Calculated properties

Ba5Cr5O14 (P-3m1); r²SCAN+U; density 5.71 g/cm³